Computed values

1. AgAuGeO2 [C2/c]: mBJ electron effective mass 2.26 m0
2. CO2 [#136]: r2SCAN+rVV10 (remark: doubtful: it includes the strain energy of another functional's geometry) energy relative to the Pa-3 phase 8.45 meV atom⁻¹